Compound	Space group	System	Functional	Result
MgCo2P2	I4/mmm	-	HSE06	atomic volume 12.3 Å^3/atom
Fe2Y2CSi2	#12	at 6 GPa	PBEsol	electronic density of states near the Fermi level (within about 0.2 eV) 0.456 states/eV per atom
CsRb2At3	P-3m1	-	optB88-vdW	atomic volume 55.9 Å^3/atom
AlInHf4	#187	-	PET-OMat-S (machine-learned potential)	lowest zone-centre optic mode frequency (negative when imaginary) 48.28 cm⁻¹
rubidium hexachlorozirconate (Rb2ZrCl6)	#148	biaxially strained by +2.4% in the (11-20) plane	HSEsol	calculated energy gap 4.77 eV
Ti4Ga2CN	P-3m1	-	PBEsol	B0 158 GPa
CuPtZr4	#65	-	PBEsol	electronic density of states near the Fermi level (within about 0.2 eV) 0.733 states/eV per atom; G_VRH 45.00 GPa; VRH Young's modulus 121.5 GPa; νH 0.350; longitudinal sound velocity vl (polycrystalline) 4.649 km s⁻¹; S-wave velocity of the polycrystalline material 2.234 km s⁻¹
SnCo2Y	#225	-	MACE-MPA-0 (machine-learned potential)	atomic volume 16.8 Å^3/atom